Calculated properties

Task: estimate the HSE06 hybrid DFT result for O-site Te in monoclinic hafnium oxide (on O bonded to 4 Hf at 2.20 Å on average, magnetization 1 μB per cell at charge +5 and 0 μB per cell at charge +4, not the lowest-energy form at charge +5) (remark: it has rearranged away from the named sites; one charge is never the lowest (negative U); an unsure charge correction; such values missed their lab check).
Answer: relaxation energy in charge state +5, from the equilibrium geometry of charge state +4 0.90 eV, Huang-Rhys parameter for charge state +5, from the relaxed geometry of charge state +4 31, effective phonon frequency ħΩ for charge state +5 in the +5/+4 configuration coordinate diagram 22 meV, relaxation energy in charge state +4, from the equilibrium geometry of charge state +5 1.11 eV, Huang-Rhys parameter for charge state +4, from the relaxed geometry of charge state +5 38 and effective phonon frequency ħΩ for charge state +4 in the +5/+4 configuration coordinate diagram 24 meV

Q: What does HSE06 hybrid DFT give for N-site As in beta-silicon nitride in P6_3/m (on N bonded to 3 Si at 1.74 Å on average, magnetization 1 μB per cell at charge -1 and 0 μB per cell at charge -2, not the lowest-energy form at charge -2) (remark: one charge is never the lowest (negative U); such values missed their lab check)?
A: The relaxation energy in charge state -1, from the equilibrium geometry of charge state -2 is 1.88 eV, the Huang-Rhys parameter for charge state -1, from the relaxed geometry of charge state -2 is 40, the effective phonon frequency ħΩ for charge state -1 in the -1/-2 configuration coordinate diagram is 44 meV, the relaxation energy in charge state -2, from the equilibrium geometry of charge state -1 is 1.42 eV, the Huang-Rhys parameter for charge state -2, from the relaxed geometry of charge state -1 is 26 and the effective phonon frequency ħΩ for charge state -2 in the -1/-2 configuration coordinate diagram is 49 meV.

Task: estimate the HSE06 hybrid DFT result for a vacancy of Si next to interstitial Li in diamond cubic Si in Fd-3m (net spin 3 μB at charge 0 and 2 μB at charge -1) (remark: the spin is unsure; such values missed their lab check).
Answer: relaxation energy in charge state 0, from the equilibrium geometry of charge state -1 0.17 eV, Huang-Rhys parameter for charge state 0, from the relaxed geometry of charge state -1 9.0, effective phonon frequency ħΩ for charge state 0 in the 0/-1 configuration coordinate diagram 19 meV, relaxation energy in charge state -1, from the equilibrium geometry of charge state 0 0.18 eV, Huang-Rhys parameter for charge state -1, from the relaxed geometry of charge state 0 8.3 and effective phonon frequency ħΩ for charge state -1 in the 0/-1 configuration coordinate diagram 22 meV

Q: What does r2SCAN meta-GGA give for O-site Br in α-quartz silica (total magnetic moment 0 μB for q = +1 and 1 μB for q = 0) (remark: such values missed their lab check)?
A: The relaxation energy in charge state +1, from the equilibrium geometry of charge state 0 is 3.07 eV.

Task: estimate the HISS result for an interstitial F atom in wurtzite gallium nitride in P6_3mc (total magnetic moment 1 μB for q = 0 and 0 μB for q = -1) (remark: one charge is never the lowest (negative U); from an extrapolated curve; such values missed their lab check).
Answer: relaxation energy in charge state 0, from the equilibrium geometry of charge state -1 1.64 eV and Huang-Rhys parameter for charge state 0, from the relaxed geometry of charge state -1 72

Task: estimate the HSE06 hybrid DFT result for an interstitial Ti atom in 4H-silicon carbide in P6_3mc (total magnetic moment 1 μB for q = +3 and 2 μB for q = +2) (remark: such values missed their lab check).
Answer: relaxation energy in charge state +3, from the equilibrium geometry of charge state +2 0.38 eV, Huang-Rhys parameter for charge state +3, from the relaxed geometry of charge state +2 7.1, effective phonon frequency ħΩ for charge state +3 in the +3/+2 configuration coordinate diagram 46 meV, relaxation energy in charge state +2, from the equilibrium geometry of charge state +3 0.45 eV, Huang-Rhys parameter for charge state +2, from the relaxed geometry of charge state +3 7.7 and effective phonon frequency ħΩ for charge state +2 in the +3/+2 configuration coordinate diagram 51 meV